formula & symmetry & system & theory & remark & result \\
\hline
Cu0.625Mg0.375WO4 & P2/c & random alloy & DFT (r2SCAN) & The cell didn't keep the structure that is given, since it was strained by 5%, so its values are those of a distorted form & energy of formation -2.11 eV/atom \\
orthorhombic Sb4O4(SO4)(OH)2 & Pca21 & N-on-O substitution, position 4a, x/a = 0.12, y/b = 0.49, z/c = 0.59 & hybrid DFT (HSE06) & - & transition level above valence band (+1/0) 0.59 eV; transition level below conduction band (+1/0) 4.06 eV; transition level above valence band (0/-1) 0.84 eV; transition level below conduction band (0/-1) 3.81 eV \\
m-hafnium oxide & - & F interstitial paired with an Y-on-Hf substitution & hybrid DFT (HSE06) & the host may rearrange around Y_Hf–F_i(-1); Y_Hf–F_i can rearrange into a lower defect & net spin moment (charge -1) 1 μB \\
orthorhombic beryllium metaphosphate (BeP2O6) & C2221 & (100) face, outermost layer a half-occupied layer of O, subsurface a half-occupied layer of P, 2 O, a half-occupied layer of O and Be2P, from the bulk band edges & DFT (r2SCAN) & - & ionization energy 8.96 eV \\
Mg2NiTa2O8 & C2/c & (100) surface, ending in half a plane of Ni over O, from the bulk band edges & r2SCAN+U & - & ionization energy 6.16 eV \\
gallium nitride (GaN) & - & interstitial Sb (Sb_i) diffusion, wurtzite, q=-1 & DFT (r2SCAN) & In r2SCAN a form with the displaced host atom further from the guest, or the host further rearranged, lies up to 0.3 eV below the lowest compact form; this method missed its lab check & migration barrier (within the (0 0 1) plane) 2.16 eV \\
anatase TiO2 & I41/amd & N on O's site next to Y on Ti's site & DFT (r2SCAN) & - & metastable transition level above valence band (+3/+2) 1.49 eV; metastable transition level above valence band (+2/+1) 0.97 eV; metastable transition level above valence band (+1/0) 1.93 eV; metastable transition level above valence band (0/-1) 1.56 eV; metastable transition level above valence band (-1/-2) 1.42 eV \\
Ba2HfTiO6 & P4mm & Fe on Hf's site & hybrid DFT (HSE06) & - & transition level above valence band (-1/-2) 2.73 eV; transition level below conduction band (-1/-2) 1.32 eV \\
6-MnP4 & P-1 & (001) surface, ending in P over P and Mn & DFT (r2SCAN) & - & surface energy 1.06 J/m2 \\
α-Al2O3 & R-3c & Ge on Al's site next to Mg on Al's site & DFT (r2SCAN) & some electrons of Ge_Al–Mg_Al(-3) may be the host's own; some electrons of Ge_Al–Mg_Al(-4) may be the host's own & transition level above valence band (-3/-4) 7.38 eV \\
monoclinic IrSb2 & P21/c & Sn-on-Sb substitution, Wyckoff 4e, fractional coordinates (0.35, 0.13, 0.62), defect formation energy minimized over allowed chemical potentials & r2SCAN with HSE06 band edges & - & formation energy with Fermi level at valence band top (charge 0) 0.50 eV; formation energy with Fermi level at valence band top (charge -1) 0.51 eV \\
beta-Si3N4 & P63/m & C on N's site next to Ge on Si's site & PBE0 & some electrons of C_N–Ge_Si(-3) may be the host's own & binding energy (positive if they attract) (C_N(-1) + Ge_Si(-2) → C_N–Ge_Si(-3)) -1.01 eV \\
monoclinic SrCuSbOSe2 & P21/m & N-on-O substitution, at the allowed chemical potentials that minimize its formation energy & r2SCAN with HSE06 band edges & - & formation energy with Fermi level at valence band top (charge 0) 3.45 eV; formation energy with Fermi level at valence band top (charge -1) 3.50 eV \\
CaHf2Rh3 & P4/mmm & (100) surface, ending in 3 Rh over CaHf2 & DFT (r2SCAN) & - & work function 3.96 eV \\
stibiocolumbite (NbSbO4) & - & Sb-site vacancy & hybrid DFT (HSE06) & - & transition level above valence band (-1/-3) 1.04 eV; transition level below conduction band (-1/-3) 2.69 eV \\
orthorhombic TbErAg2Se4 & Cmm2 & Se-site vacancy, Wyck. 4e, frac. coords [0, 0.3, 0.28] & r2SCAN with HSE06 band edges & further charges may be stable; 4f levels left out & transition level above valence band (+2/0) 0.62 eV; transition level below conduction band (+2/0) 1.20 eV \\
monoclinic Cu2HgIn2S5 & Cm & In-on-Cu antisite defect, Wyckoff site 2a, (x, y, z) = (0, 0, 0), atomic chemical potentials minimizing the defect formation energy & r2SCAN with HSE06 band edges & further charges may be stable & formation energy with Fermi level in mid gap 0.47 eV \\
orthorhombic Mg2ZnO3 & Cmc21 & Cl-on-O substitution, Wyckoff site 4a, (x, y, z) = (0, 0.33, 0.89), atomic chemical potentials minimizing the defect formation energy & r2SCAN with HSE06 band edges & - & formation energy with Fermi level in mid gap 0.39 eV \\
cubic V6MnGa (110) & Pm-3 & outermost layer 2 V, subsurface MnGa & DFT (r2SCAN) & - & work function 4.04 eV \\
olivine-type Mg2GeS4 (121) & - & outermost layer S, subsurface 2 S, from the bulk band edges & DFT (r2SCAN) & - & electron affinity 4.10 eV \\
Lu2ZrO5 & Cmcm & O vacancy, site 8f at 0 0.05 0.62 & DD-RSH-CAM & - & transition level above valence band (+2/+1) 4.29 eV; transition level below conduction band (+2/+1) 3.07 eV; transition level above valence band (+1/0) 5.34 eV; transition level below conduction band (+1/0) 2.02 eV; transition level above valence band (0/-1) 6.60 eV; transition level below conduction band (0/-1) 0.76 eV \\
orthorhombic Mg2GeSiN4 & Pmn21 & C-on-N substitution, Wyckoff position 4b at (0.24, 0.81, 0.09), most favourable chemical potential limit for the defect & r2SCAN with HSE06 band edges & further charges may be stable & formation energy with Fermi level at valence band top (charge 0) 2.79 eV; formation energy with Fermi level at valence band top (charge -1) 4.65 eV \\
wurtzite zinc oxide & - & Li interstitial & hybrid DFT (HSE06) & shallow levels aren't counted & only stable charge 1 e \\
GaSb0.489P0.511 & F-43m & random alloy & r2SCAN+rVV10 & - & volume 23.8 Å³/atom \\
Pb0.233In0.767Te & Fm-3m & random alloy & r2SCAN+rVV10 & - & volume 30.7 Å³/atom \\
orthorhombic Rb2CuTaSe4 & Fddd & Mg-on-Cu substitution, at the allowed chemical potentials that minimize its formation energy & r2SCAN+rVV10 with HSE06 band edges & - & formation energy with Fermi level in mid gap 1.24 eV \\
hexagonal K5AuP2 (10-11) & P63/mmc & outermost layer K, subsurface K, K and KP, from the bulk band edges & r2SCAN+rVV10 & - & electron affinity 1.14 eV \\
2H-tungsten disulfide & - & W-site vacancy paired with a Mo-on-W substitution & hybrid DFT (HSE06) & - & binding energy (positive if they attract) (Mo_W(0) + v_W(0) → Mo_W–v_W(0)) -0.10 eV; binding energy (positive if they attract) (Mo_W(0) + v_W(-1) → Mo_W–v_W(-1)) -0.02 eV; binding energy (positive if they attract) (Mo_W(0) + v_W(-2) → Mo_W–v_W(-2)) 0.00 eV \\
orthorhombic Rb2Li14Pb3O14 & Immm & N-on-O substitution, 8l Wyckoff site, x = 0, y = 0.19, z = 0.37 & DD-RSH-CAM & further charges may be stable & transition level above valence band (+3/+2) 2.12 eV; transition level below conduction band (+3/+2) 2.89 eV; transition level above valence band (+2/+1) 2.25 eV; transition level below conduction band (+2/+1) 2.76 eV; transition level above valence band (+1/0) 2.36 eV; transition level below conduction band (+1/0) 2.65 eV \\
Sc0.25Hf0.75B2 & P6/mmm & random alloy & DFT (r2SCAN) & - & volume 9.9 Å³/atom \\
1T-SnSe2 & P-3m1 & (10-13) surface, ending in Se over Se, Sn and Se & r2SCAN+rVV10 & - & surface energy 0.35 J/m2 \\
4H-silicon carbide & P63mc & O-on-C substitution paired with a C-on-Si antisite defect & DFT (r2SCAN) & - & lowest energy found relative to the nearest pair (charge +2, 3.61 Å apart) 1.49 eV \\